Computed values

Cu2AuZn (P4/mmm) | r²SCAN | optical absorption per unit volume of a small spherical particle in water between 400 and 700 nm 25 μm²/μm³ | optical absorption per unit volume of a small spherical particle in water between 700 and 1350 nm 1.1 μm²/μm³
Yb2Zn17 (R-3m, no. 166) | r²SCAN | optical absorption per unit volume of a small spherical particle in water between 400 and 700 nm 9.9 μm²/μm³ | optical absorption per unit volume of a small spherical particle in water between 700 and 1350 nm 3.9 μm²/μm³
Mg2Cu2Al3 (C2/m, no. 12) | r²SCAN | optical absorption per unit volume of a small spherical particle in water between 400 and 700 nm 10 μm²/μm³ | optical absorption per unit volume of a small spherical particle in water between 700 and 1350 nm 3.8 μm²/μm³
Mg12RhZn6 (R-3) | r²SCAN | optical absorption per unit volume of a small spherical particle in water between 400 and 700 nm 9.2 μm²/μm³ | optical absorption per unit volume of a small spherical particle in water between 700 and 1350 nm 2.4 μm²/μm³
Mn3Rh4Sb (I4/mmm) | r²SCAN | optical absorption per unit volume of a small spherical particle in water between 400 and 700 nm 15 μm²/μm³ | optical absorption per unit volume of a small spherical particle in water between 700 and 1350 nm 5.2 μm²/μm³
HfIrGe (P-62m) | r²SCAN | optical absorption per unit volume of a small spherical particle in water between 400 and 700 nm 10 μm²/μm³ | optical absorption per unit volume of a small spherical particle in water between 700 and 1350 nm 4.3 μm²/μm³
NbPd6Ga (P4/mmm) | r²SCAN | optical absorption per unit volume of a small spherical particle in water between 400 and 700 nm 9.2 μm²/μm³ | optical absorption per unit volume of a small spherical particle in water between 700 and 1350 nm 2.7 μm²/μm³
La2Ni4PtGe3 (P-4m2, no. 115) | r²SCAN | optical absorption per unit volume of a small spherical particle in water between 400 and 700 nm 21 μm²/μm³ | optical absorption per unit volume of a small spherical particle in water between 700 and 1350 nm 6.3 μm²/μm³
CuFe2Se4 (Fd-3m, no. 227) | r²SCAN | optical absorption per unit volume of a small spherical particle in water between 400 and 700 nm 22 μm²/μm³ | optical absorption per unit volume of a small spherical particle in water between 700 and 1350 nm 11 μm²/μm³
ScZr12Zn3 (P4/mmm, no. 123) | r²SCAN | optical absorption per unit volume of a small spherical particle in water between 400 and 700 nm 15 μm²/μm³ | optical absorption per unit volume of a small spherical particle in water between 700 and 1350 nm 3.8 μm²/μm³
Co2HfIn (P4/mmm, no. 123) | r²SCAN | optical absorption per unit volume of a small spherical particle in water between 400 and 700 nm 11 μm²/μm³ | optical absorption per unit volume of a small spherical particle in water between 700 and 1350 nm 4.5 μm²/μm³
Sc6Ti7Ni16 (Fm-3m, no. 225) | r²SCAN | optical absorption per unit volume of a small spherical particle in water between 400 and 700 nm 13 μm²/μm³ | optical absorption per unit volume of a small spherical particle in water between 700 and 1350 nm 5.0 μm²/μm³
Sc4Cu3Zn (Pmmm, no. 47) | r²SCAN | optical absorption per unit volume of a small spherical particle in water between 400 and 700 nm 23 μm²/μm³ | optical absorption per unit volume of a small spherical particle in water between 700 and 1350 nm 10 μm²/μm³
Mg2PtIn (P63/mmc, no. 194) | r²SCAN | optical absorption per unit volume of a small spherical particle in water between 400 and 700 nm 20 μm²/μm³ | optical absorption per unit volume of a small spherical particle in water between 700 and 1350 nm 6.9 μm²/μm³
SrAg2GaGe (I4mm) | r²SCAN | optical absorption per unit volume of a small spherical particle in water between 400 and 700 nm 21 μm²/μm³ | optical absorption per unit volume of a small spherical particle in water between 700 and 1350 nm 7.4 μm²/μm³
Nb2Cr3Mn (R-3m, no. 166) | r²SCAN | optical absorption per unit volume of a small spherical particle in water between 400 and 700 nm 8.8 μm²/μm³ | optical absorption per unit volume of a small spherical particle in water between 700 and 1350 nm 3.1 μm²/μm³